Compound & Case & Functional & Remark & Result \\
\hline
W on Ga's site near the interface of amorphous HfO2 on amorphous InGa3Zn2O8 & 0.9 Å into the amorphous InGa3Zn2O8 from interface 2, at a site bonded to 4 O & TASK & one site in one model; one charge is only metastable; the glass itself may hold the carrier; includes a wider rearrangement of the stack & transition level above valence band of amorphous InGa3Zn2O8 (+2/+1) 3.01 eV; transition level above valence band of amorphous InGa3Zn2O8 (+2/0) 2.80 eV \\
zinc on the aluminum site near the interface of a-Al$_{2}$O$_{3}$ on a-InGa$_{3}$Zn$_{2}$O$_{8}$ & at a depth of 2.0 Å in amorphous Al$_{2}$O$_{3}$ from interface 2, 4-fold coordinated by O & TASK & one site in one model; a metastable level in HSE06; the same calculation in HSE06 missed its lab check & transition level above valence band of amorphous InGa3Zn2O8 (0/-1) 0.53 eV \\